Simulation summary

With LAK, we obtain for HfTi2VSi4 (Pmm2) (remark: doubtful: it includes the strain energy of another functional's geometry) a formation enthalpy of -0.35 eV/atom. With DFT (r2SCAN), we obtain for Pb3ZrTi2O9 (Cmmm) a formation enthalpy of -2.56 eV/atom. Calculations on NdRh2As2 (P4/nmm) with MACE-MPA-0 (machine-learned potential) yield a formation enthalpy of -0.93 eV/atom. Calculations on Ba2PbTi3O9 (P-3m1) with DFT (r2SCAN) yield a formation enthalpy of -3.11 eV/atom. With DFT-PBE, we obtain for Ba2AlNbO6 (P4/mmm) a formation enthalpy of -2.87 eV/atom. Calculations on MgAg2 (P63/mmc) with DFT (r2SCAN) (remark: doubtful: it includes the strain energy of another functional's geometry) yield a formation enthalpy of -0.05 eV/atom. With r²SCAN+rVV10, we obtain for ordered PtS0.2SeTe0.8 (P3m1) (remark: doubtful: it includes the strain energy of another functional's geometry) a formation enthalpy of -0.40 eV/atom. Calculations on Mg2ZrGeO6 (R3) with DFT-PBE yield a formation enthalpy of -2.59 eV/atom.